First-principles data

- RuNbN2 in #123: DFT-PBE (remark: without LO-TO splitting) highest phonon wavenumber at q = 0 (without LO–TO splitting) 460 cm-1
- hafnium(IV) selenide, atomically thin sheet, on the lattice of HfS2: RPBE+SOC (remark: doubtful) electron work function 4.91 eV